Calculated properties

NbSi₆V₂ (space group #21) by MS2 => average DOS within approximately ±0.2 eV of the Fermi level 0.468 states/eV per atom
AuGeSc (space group #186) by rev-vdW-DF2 => average DOS within approximately ±0.2 eV of the Fermi level 0.324 states/eV per atom
AlCuIrNi (space group #216) by SOGGA11 => average DOS within approximately ±0.2 eV of the Fermi level 0.523 states/eV per atom, mean Fermi velocity ⟨v_F⟩ 4.002 10⁵ m/s, arithmetic mean of the Voigt and Reuss shear moduli 61.32 GPa, Hill-averaged Young's modulus 166.2 GPa, elastic stiffness coefficient c11 223.6 GPa, elastic stiffness coefficient c12 174.3 GPa
AlPt₂ (space group #36), at the lattice parameters of Ni₂Al by hybrid DFT (HSE06) => average DOS within approximately ±0.2 eV of the Fermi level 0.318 states/eV per atom
CN₂V₃ (space group #71) by DFT (LDA) => average DOS within approximately ±0.2 eV of the Fermi level 0.721 states/eV per atom
SnTaV₂ (space group #63) by hybrid DFT (HSE06) => average DOS within approximately ±0.2 eV of the Fermi level 0.569 states/eV per atom
HfMoNb (space group #74) by vdW-DF-C09 => average DOS within approximately ±0.2 eV of the Fermi level 1.011 states/eV per atom
TaIrPtNi (space group I-4m2) by optB86b-vdW => average DOS within approximately ±0.2 eV of the Fermi level 0.735 states/eV per atom, mean Fermi velocity ⟨v_F⟩ 3.354 10⁵ m/s
MnCo4Pd (space group P2/m) by DFT (r2SCAN) => average DOS within approximately ±0.2 eV of the Fermi level 0.625 states/eV per atom, spin polarization around the Fermi energy -55.54 %, maximum site-projected spin moment 3.786 μB
AuInPd₄ (space group #12), pressurized to 12 GPa by vdW-DF-cx => average DOS within approximately ±0.2 eV of the Fermi level 0.458 states/eV per atom
AgPd₂Sc (space group #123), at the lattice parameters of ScPd₂Cu by DFT (PBEsol) => average DOS within approximately ±0.2 eV of the Fermi level 0.225 states/eV per atom, mean Fermi velocity ⟨v_F⟩ 3.108 10⁵ m/s, polarization-averaged intraband plasma energy 2.594 eV, intraband plasma frequency ω_p (E ∥ ab) 2.687 eV, free-carrier plasma energy in the c direction 2.397 eV, direction-averaged ρλ 46.48 10⁻¹⁶ Ω m²
Cr₆N₂PdPt (space group #225), +2.25% [001]/[110] shear strain by hybrid DFT (HSE06) => average DOS within approximately ±0.2 eV of the Fermi level 0.304 states/eV per atom, spin polarization around the Fermi energy 15.19 %, maximum site-projected spin moment 2.023 μB, energy relative to the unstrained structure -341.4 meV per atom, shear stress component 3.292 GPa